First-principles data

We ran r2SCAN+rVV10 on the etch step (*Ge)SiCl3 + Cl2(g) → *GeCl + SiCl4(g) (Cl2 breaking the last Si-Ge back bond; once the site has reacted with 2 Cl2; Ge in place of two of the site's Si neighbours) on Si(100)-(2×1), with one Cl on each dimer atom (1.18 nm² cell) (remark: includes the strain of a crowded layer) and found that its zero-point correction to the reaction energy (from the separated reactants to the separated products) is 0.03 eV.
When the etch step (*Si)2GeH2 + H(g) → (*Si)GeH3 + *Si• (H• breaking the Ge-Si back bond, from the Ge side; once the site has reacted with 1 H2) on H-terminated Si$_{0.5}$Ge$_{0.5}$(100)-(2×1) surface with one H per dimer atom (at a site where one Ge atom starts bonded to H at 1.53, H at 1.54, Si at 2.39, Si at 2.40 Å, 1.22 nm² cell) is calculated with r2SCAN+rVV10 (remark: one random arrangement of the alloy), the zero-point correction to the reaction energy (from the separated reactants to the product) is 0.19 eV.